| Formula | Space group | Method | Remark | Result |
|---|---|---|---|---|
| AlGaNSb | R3m, no. 160 | r2SCAN+rVV10 | - | cell volume per atom 18.5 Å^3/atom |
| SnAs2S4 | Pnma, no. 62 | r²SCAN | doubtful: it includes the strain energy of another functional's geometry | formation enthalpy -0.22 eV atom⁻¹ |